Simulation summary

We ran transition-state theory on r²SCAN+rVV10 on bis(cyclopentadienyl)nickel adsorbed on a full inhibitor layer of aniline (bound by aniline → C6H6N* + ½ H2; 5.4 per nm²), less one molecule per cell, on bare Cu(111) (1.48 nm² cell) (remark: not checked against measurements; with estimated vibrations) and found that its molecular desorption activation energy from the local Arrhenius slope at 250 °C is 0.45 eV, its base-10 logarithm of the Arrhenius A factor for non-dissociative desorption in s⁻¹ at 250 °C is 16.7, its log10 of the molecular desorption rate constant in s⁻¹ at 150 °C is 11.3, its log10 of the molecular desorption rate constant in s⁻¹ at 250 °C is 12.4 and its log10 of the molecular desorption rate constant in s⁻¹ at 350 °C is 13.1.

We ran transition-state theory on optB88-vdW//r²SCAN+rVV10 on H2O adsorbed on a full inhibitor layer of isopropanol (bound by iPrOH → C3H7O* + ½ H2; 4.0 per nm²) on clean W(110) (surface cell area 1.48 nm²) (remark: r2SCAN+rVV10 missed its lab check on layers' densities and losses; includes a rearrangement of the surface) and found that its molecular desorption activation energy from the local Arrhenius slope at 250 °C is 0.38 eV, its log10 of the molecular desorption rate constant in s⁻¹ at 150 °C is 11.8 and its log10 of the molecular desorption rate constant in s⁻¹ at 250 °C is 12.7.

We ran transition-state theory on optB88-vdW//r²SCAN+rVV10 on tetrakis(dimethylamido)hafnium adsorbed on a full inhibitor layer of 3-hexyne (bound by hexyne → C6H9* + ½ H2; 3.2 per nm²), less one molecule per cell, on clean c-TaN(100), distorted (surface cell area 1.54 nm²) (remark: not checked against measurements; its electronic state is in doubt; the ideal slab's distortion is peculiar to this cell; with estimated vibrations) and found that its molecular desorption activation energy from the local Arrhenius slope at 250 °C is 1.12 eV, its log10 of the molecular desorption rate constant in s⁻¹ at 150 °C is 5.7, its log10 of the molecular desorption rate constant in s⁻¹ at 250 °C is 8.3 and its log10 of the molecular desorption rate constant in s⁻¹ at 350 °C is 10.0.

We ran transition-state theory on HSE06-D3(BJ)//r²SCAN+rVV10 on MoO2Cl2 adsorbed on a full inhibitor layer of acetylacetone (enol) (bound by Hacac + OH* → C5H7O2* + H2O; 2.8 per nm²), less one molecule per cell, on wz-CoO(0001) with 5.7 bridging OH nm⁻², as a model of the native oxide on cobalt (surface cell area 1.40 nm²) (remark: not checked against measurements; with estimated vibrations) and found that its molecular desorption activation energy from the local Arrhenius slope at 400 °C is 3.22 eV, its log10 of the molecular desorption rate constant in s⁻¹ at 250 °C is -13.3, its log10 of the molecular desorption rate constant in s⁻¹ at 400 °C is -6.4 and its log10 of the molecular desorption rate constant in s⁻¹ at 550 °C is -2.0.

When tris(cyclopentadienyl)lanthanum adsorbed on a full inhibitor layer of (dimethylamino)trimethylsilane (bound by SiMe3(NMe2) + H* → SiC3H9* + C2H7N; 2.5 per nm²) on amorphous HfO2 with 6.7 OH per nm² (1.19 nm² cell) is calculated with transition-state theory on r²SCAN+rVV10 (remark: not checked against measurements; one patch of a glass that a learned potential made; with estimated vibrations), the molecular desorption activation energy from the local Arrhenius slope at 250 °C is 1.02 eV, the base-10 logarithm of the Arrhenius A factor for non-dissociative desorption in s⁻¹ at 250 °C is 17.6, the log10 of the molecular desorption rate constant in s⁻¹ at 150 °C is 5.4, the log10 of the molecular desorption rate constant in s⁻¹ at 250 °C is 7.7 and the log10 of the molecular desorption rate constant in s⁻¹ at 350 °C is 9.3.

When bis(1-dimethylamino-2-propoxo)copper adsorbed on bare TiN(100) surface (surface cell area 1.78 nm²) is calculated with transition-state theory on rev-vdW-DF2//r²SCAN+rVV10 (remark: not checked against measurements; the adsorbed molecule has a nearly broken bond), the molecular desorption activation energy from the local Arrhenius slope at 250 °C is 3.92 eV, the log10 of the molecular desorption rate constant in s⁻¹ at 150 °C is -26.8, the log10 of the molecular desorption rate constant in s⁻¹ at 250 °C is -17.8, the log10 of the molecular desorption rate constant in s⁻¹ at 350 °C is -11.7 and the log10 of the molecular desorption rate constant in s⁻¹ at 450 °C is -7.4.

When tricarbonyl(2,3-dimethylbutadiene)ruthenium adsorbed on bare W-terminated (0001) surface of WC (surface cell area 0.88 nm²) is calculated with transition-state theory on r²SCAN+rVV10 (remark: not checked against measurements), the molecular desorption activation energy from the local Arrhenius slope at 250 °C is 5.61 eV, the base-10 logarithm of the Arrhenius A factor for non-dissociative desorption in s⁻¹ at 250 °C is 21.7, the log10 of the molecular desorption rate constant in s⁻¹ at 150 °C is -45.1, the log10 of the molecular desorption rate constant in s⁻¹ at 250 °C is -32.3, the log10 of the molecular desorption rate constant in s⁻¹ at 350 °C is -23.6 and the log10 of the molecular desorption rate constant in s⁻¹ at 450 °C is -17.4.

We ran transition-state theory on r²SCAN+rVV10 on bis(1-dimethylamino-2-propoxo)nickel adsorbed on a full inhibitor layer of (dimethylamino)trimethylsilane (bound by SiMe3(NMe2) + H* → SiC3H9* + C2H7N; 0.7 per nm²) on methylated a-SiO2 representing SiOCH, with surface densities of 2.8 nm⁻² for Si-CH3 and 1.4 nm⁻² for OH (surface cell area 1.45 nm²) (remark: not checked against measurements; one patch of a glass that a learned potential made; the slab may have a lower form; with estimated vibrations) and found that its molecular desorption activation energy from the local Arrhenius slope at 250 °C is 0.78 eV, its base-10 logarithm of the Arrhenius A factor for non-dissociative desorption in s⁻¹ at 250 °C is 19.0, its log10 of the molecular desorption rate constant in s⁻¹ at 150 °C is 9.7, its log10 of the molecular desorption rate constant in s⁻¹ at 250 °C is 11.5 and its log10 of the molecular desorption rate constant in s⁻¹ at 350 °C is 12.7.